Computed values

amorphous In-Zn oxide (In:Zn = 2:1) | DFT (r2SCAN) (remark: a learned potential made the glass; not checked against measurements) | average conduction-band electron effective mass: 0.191 mₑ
amorphous In-Ga-Zn-O (In:Ga:Zn = 2:2:1) | DFT (r2SCAN) (remark: a learned potential made the glass; not checked against measurements) | average conduction-band electron effective mass: 0.238 mₑ
amorphous Ga–Zn mixed oxide, Ga:Zn = 1:1 in at.% | hybrid DFT (HSE06) (remark: a learned potential made the glass; not checked against measurements) | average conduction-band electron effective mass: 0.295 mₑ
amorphous In-Ga-Zn oxide (In:Ga:Zn = 3:2:1) | hybrid DFT (HSE06) (remark: a learned potential made the glass; not checked against measurements) | average conduction-band electron effective mass: 0.247 mₑ
amorphous Ga-Zn oxide (Ga:Zn = 2:1) | DFT (r2SCAN) (remark: a learned potential made the glass; not checked against measurements) | average conduction-band electron effective mass: 0.282 mₑ
amorphous InGaZnO4 of low density (5.53 g/cm³) | hybrid DFT (HSE06) (remark: a learned potential made the glass; not checked against measurements) | average conduction-band electron effective mass: 0.279 mₑ
amorphous In-Ga oxide (In:Ga = 1:5) | hybrid DFT (HSE06) (remark: a learned potential made the glass; not checked against measurements) | average conduction-band electron effective mass: 0.289 mₑ
amorphous In-Ga-Zn-O (In:Ga:Zn = 4:2:3) | TASK (remark: a learned potential made the glass; not checked against measurements) | average conduction-band electron effective mass: 0.277 mₑ